According to PET-MAD-S 1.6 (machine-learned potential), hexagonal Cu2Cd2PAs (space group P-6m2) (remark: without LO-TO splitting) has a top zone-centre optical mode of 263 cm^-1.

At the PBEsol level, tetragonal SnMgCs2Te4 (space group I-42m) (remark: without LO-TO splitting) shows a top zone-centre optical mode of 244 cm^-1.

At the PET-OMat-S (machine-learned potential) level, trigonal Al2Ni3PdZr2 (space group P3m1) (remark: without LO-TO splitting) shows a top zone-centre optical mode of 335 cm^-1.

According to PET-OMat-S (machine-learned potential), orthorhombic Co6TaTi5 (space group Cmmm) (remark: without LO-TO splitting) has a top zone-centre optical mode of 304 cm^-1.

At the PET-OMat-S (machine-learned potential) level, monoclinic CoZrScSi2 (space group C2/m) (remark: without LO-TO splitting) shows a top zone-centre optical mode of 404 cm^-1.

At the MACE-MPA-0 (machine-learned potential) level, orthorhombic SnZnMg2Se4 (space group Pmm2) (remark: without LO-TO splitting) shows a top zone-centre optical mode of 215 cm^-1.

According to HSE06, cubic CdNiMg2 (space group Fm-3m) (remark: without LO-TO splitting) has a top zone-centre optical mode of 258 cm^-1.

At the PET-OMat-S (machine-learned potential) level, tetragonal Tl4CuIr3La2 (space group P-4m2) (remark: without LO-TO splitting) shows a top zone-centre optical mode of 165 cm^-1.

According to PBEsol, tetragonal Cd2ZnFe3 (space group P4/mmm) (remark: without LO-TO splitting) has a top zone-centre optical mode of 259 cm^-1.

According to PET-OMat-S (machine-learned potential), Al7P2As3Bi2 (space group R3m) (remark: without LO-TO splitting) has a top zone-centre optical mode of 418 cm^-1.

At the PET-MAD-S 1.6 (machine-learned potential) level, tetragonal Ga2Pd9Hf (space group P4/mmm) (remark: without LO-TO splitting) shows a top zone-centre optical mode of 212 cm^-1.

At the PBEsol level, tetragonal Pd4Lu (space group I4/m) (remark: without LO-TO splitting) shows a top zone-centre optical mode of 186 cm^-1.

According to LDA, tetragonal KHCl2 (space group I4/mcm) (remark: without LO-TO splitting) has a top zone-centre optical mode of 1275 cm^-1.

According to HSE06+D3(BJ), triclinic C16H12N2O8PtS4 (space group P-1) (at 6 GPa) (remark: doubtful: the cell isn't fully relaxed; without LO-TO splitting) has a top zone-centre optical mode of 3305 cm^-1.

At the Stillinger-Weber (force field) level, trigonal HgCd5S3Se3 (space group P3m1) (remark: without LO-TO splitting) shows a top zone-centre optical mode of 363 cm^-1.

At the PET-OMat-S (machine-learned potential) level, tetragonal BiZrTi (space group P4/nmm) (remark: without LO-TO splitting) shows a top zone-centre optical mode of 210 cm^-1.

At the MACE-MPA-0 (machine-learned potential) level, tetragonal RhZr8 (space group I4/mmm) (remark: without LO-TO splitting) shows a top zone-centre optical mode of 149 cm^-1.

According to PBEsol, tetragonal WTi2Ge2 (space group P4/mbm) (remark: without LO-TO splitting) has a top zone-centre optical mode of 346 cm^-1.

At the PBEsol level, ScRh2Ga4 (space group R-3m) (remark: without LO-TO splitting) shows a top zone-centre optical mode of 281 cm^-1.

At the MACE-MPA-0 (machine-learned potential) level, Lu3Al7 (space group Cmmm) (remark: without LO-TO splitting) shows a top zone-centre optical mode of 273 cm^-1.

According to r²SCAN, orthorhombic Ga2BaSe2Te2 (space group Cccm) (remark: without LO-TO splitting) has a top zone-centre optical mode of 263 cm^-1.

At the PET-MAD-S 1.6 (machine-learned potential) level, rhombohedral BiTi2As (space group R-3m) (remark: without LO-TO splitting) shows a top zone-centre optical mode of 302 cm^-1.

According to LDA, PbZnSe2 (space group Pmmn) (remark: without LO-TO splitting) has a top zone-centre optical mode of 240 cm^-1.

According to HSE06, tetragonal ordered Nb0.75Ta0.25Mo (space group P4/mmm) (remark: without LO-TO splitting) has a top zone-centre optical mode of 267 cm^-1.